DFT results

Within DFT (PBEsol), the band of the O-H stretch of hydrogen-bonded OH bonded to Hf and Si (the lower in wavenumber of 2 such; one mode per cell) at the reacting site after the step O-H* + HfCl4 → O-HfCl3* + HCl on α-quartz SiO2(10-10) with 7.6 vicinal SiOH/nm² (cell area 1.3 nm²) (remark: the product may have lower forms) is found to have a mean bond length ⟨r⟩ of the stretching bonds of 1.009 Å.